We ran HSE03 on the (110) surface of TiRhCu (space group I4mm) (11.1 Å film) and found that its electron work function is 4.33 eV.
When RbScO₂ (space group I4̄2d) is calculated with PBEsol, the direction-averaged hole mass mh (harmonic mean) is 1.911 mₑ, the Hill-averaged shear modulus GH is 18.44 GPa, the Hill Young's modulus EH is 49.18 GPa, the c11 is 99.57 GPa and the c12 is 33.24 GPa.
When the neutral Ru vacancy (VRu) (7-fold site) in La₈Ru₃Pt₂ (space group P1̄) (26-atom cell, from the pure elements) is calculated with PBEsol, the E_f is 0.67 eV.
When Sc4GaN5 (space group I4/mmm) is calculated with HSEsol, the calculated maximum bandgap in the neighbourhood of the Fermi energy is 1.074 eV and the calculated HOMO-LUMO energy gap ΔEHL is 1.074 eV.